Computed values

compound & symmetry & case & method & result \\
\hline
Na2CaMgF6 & P21/c & - & DFT-r2SCAN & average volume per atom 12.6 Å³/atom \\
rhombohedral ErSI & R$\bar{3}$m, rhombohedral & temperature: 300, mass of: I, mass: 35.5 & Boltzmann equation in r2SCAN+rVV10, with I's mass set to 35.5 & directionally averaged κ$_{L}$ at 300 K from the r2SCAN phonon BTE with one element's mass altered 2.57 W/mK; phonon thermal conductivity κ$_{ph}$ in the highest-κ direction at 300 K, from the Boltzmann equation with r2SCAN and a modified mass for one element 3.44 W/mK; smallest principal component of the lattice thermal conductivity tensor at 300 K from the Boltzmann transport equation with r²SCAN and a modified mass for one element 0.83 W/mK; r2SCAN-BTE phonon thermal conductivity anisotropy factor (highest/lowest direction) at 300 K after changing the atomic mass of one element 4.16; mean phonon thermal conductivity of the isotopically pure crystal at 300 K from the Boltzmann transport equation in r2SCAN, with the mass of one element altered 2.58 W/mK; mean fractional linewidth ⟨Γ/ω⟩ at T = 300 K from the phonon BTE (r2SCAN, one element assigned a different mass) 2.3 % \\
rhombohedral ordered Cs$_{0.5}$Rb$_{0.25}$K$_{0.25}$Br & R$\bar{3}$m, rhombohedral & - & r2SCAN+rVV10 & dn_avg/dP 28.34 10⁻³ per GPa; largest stress-optical coefficient 25.9 per TPa; maximum M$_{2}$ (longitudinal acoustic mode) 21.66 10⁻¹⁵ s³/kg; Brillouin figure (n⁷p²/ρv)_max 199.9 10⁻⁹ m² s/kg \\
orthorhombic Ti$_{3}$B$_{4}$ & Immm, orthorhombic & - & DFT-r2SCAN & intrinsic resistivity at 300 K 13.0 uOhm cm \\